Simulation summary

r2SCAN+U run on rhombohedral ZnNi4O5 in R-3m, rhombohedral finished: largest site-resolved magnetic moment = 1.66 μ_B, μ_0M_s = 0.00 T, energetic preference for ferromagnetism over the lowest-lying alternative ordering = -81 meV per magnetic atom
r2SCAN+U+rVV10 run on tetragonal CuNi3O4 in I4/mcm, tetragonal finished: largest site-resolved magnetic moment = 1.66 μ_B, μ_0M_s = 0.00 T, energetic preference for ferromagnetism over the lowest-lying alternative ordering = -88 meV per magnetic atom
r2SCAN+U run on rhombohedral Pb2FeNbO6 in R3, rhombohedral finished: largest site-resolved magnetic moment = 3.95 μ_B, μ_0M_s = 0.00 T, energetic preference for ferromagnetism over the lowest-lying alternative ordering = -19 meV per magnetic atom [measured: PbFe0.5Nb0.5O3 (alloy, rhombohedral perovskite, R3): ordered moment = 2.55 μB (polycrystal, for Fe, 4.2 K, neutron diffraction)]
r2SCAN run on tetragonal HfMnCo4Al2 in P4/mmm, tetragonal finished: largest site-resolved magnetic moment = 3.13 μ_B, μ_0M_s = 0.59 T, spin polarization ratio at the Fermi energy (absolute value) = 84 %, energetic preference for ferromagnetism over the lowest-lying alternative ordering = 14 meV per magnetic atom
r2SCAN run on tetragonal Pb5MnTi4O15 in P4, tetragonal (remark: the magnetic order is undecided) finished: largest site-resolved magnetic moment = 2.31 μ_B, μ_0M_s = 0.11 T, energetic preference for ferromagnetism over the lowest-lying alternative ordering = 0.0 meV per magnetic atom
r2SCAN+U run on monoclinic TiV2O6 in C2/m, monoclinic (remark: the magnetic order is undecided) finished: largest site-resolved magnetic moment = 0.86 μ_B, μ_0M_s = 0.22 T, energetic preference for ferromagnetism over the lowest-lying alternative ordering = 1 meV per magnetic atom
r2SCAN+U run on cubic strontium manganese trioxide finished: largest site-resolved magnetic moment = 2.51 μ_B, μ_0M_s = 0.00 T, energetic preference for ferromagnetism over the lowest-lying alternative ordering = -75 meV per magnetic atom [measured: ordered moment = 2.6 μB (cubic perovskite, for Mn)]
r2SCAN run on tetragonal MnNiAs in P4/nmm, tetragonal finished: largest site-resolved magnetic moment = 3.79 μ_B, μ_0M_s = 0.00 T, spin polarization ratio at the Fermi energy (absolute value) = 0.00 %, energetic preference for ferromagnetism over the lowest-lying alternative ordering = -51 meV per magnetic atom
r2SCAN run on cubic Ni7Zn in Fm-3m, cubic finished: largest site-resolved magnetic moment = 0.82 μ_B, μ_0M_s = 0.59 T, spin polarization ratio at the Fermi energy (absolute value) = 64 %, energetic preference for ferromagnetism over the lowest-lying alternative ordering = 46 meV per magnetic atom
r2SCAN+U run on tetragonal K2CuOsO6 in I4/mmm, tetragonal finished: largest site-resolved magnetic moment = 0.73 μ_B, μ_0M_s = 0.00 T, energetic preference for ferromagnetism over the lowest-lying alternative ordering = -34.6 meV per magnetic atom
r2SCAN run on cubic Ti4V5MnFe14Si8 in F-43m, cubic (remark: the magnetic order is undecided) finished: largest site-resolved magnetic moment = 1.65 μ_B, μ_0M_s = 0.07 T, spin polarization ratio at the Fermi energy (absolute value) = 24 %, energetic preference for ferromagnetism over the lowest-lying alternative ordering = -8 meV per magnetic atom
r2SCAN run on monoclinic KNaGdScS4 in P2/m, monoclinic (remark: the magnetic order is undecided) finished: largest site-resolved magnetic moment = 6.96 μ_B, μ_0M_s = 0.44 T, energetic preference for ferromagnetism over the lowest-lying alternative ordering = -1 meV per magnetic atom